{"formula": "Be3As2", "sg": "P42/nmc", "xc": "DFT (r2SCAN)", "ρ_calc [g cm⁻³]": 3.96, "E_coh [eV atom⁻¹]": 3.60}